Calculated properties

## Zn3As2O6 (P21/c)
r2SCAN results
mean Bader charge on zinc atoms: 1.35 e
mean Bader charge on arsenic atoms: 1.78 e
mean Bader charge on oxygen atoms: -1.27 e

## Y9Mg4Ru (#194)
r2SCAN results
mean Bader charge on magnesium atoms: -0.81 e
mean Bader charge on ruthenium atoms: -3.20 e